Crystal, Case, Theory, Remark, Half the slab's total excess 2D stress along the 2.90 Å lattice vector (tensile positive) [N/m], "Surface excess stress per side of the slab, at right angles to the 2.90 Å cell axis (negative if compressive) [N/m]", per-face excess shear stress magnitude along the 2.90 Å cell vector [N/m]
"unsupported monoclinic θ-Al2O3(001) film (C2/m, 2 cation layers)", "Miller indices referred to a 11.8 × 2.9 × 5.6 Å cell, clean surface", r²SCAN+rVV10, "not checked against measurements; the film left that phase as it relaxed, and what it became depends on the search", -2.54, 5.23, 0.00